First-principles data

formula & case & theory & ΔE vs. the undeformed cell [meV per atom] & tension-positive uniaxial stress [GPa] \\
\hline
3C-AlN & uniaxial [110] strain of -3%, laterally clamped & r²SCAN+rVV10 & 13.29 & -13.99 \\